cubic diamond (carbon), (Ge$_{\mathrm{C}}$ + B$_{\mathrm{C}}$) complex, C3v-symmetric defect, net charge +1 by RPBE at r2SCAN's lattice -> average B–C bond length over 3 bonds to the defect B 1.526 Å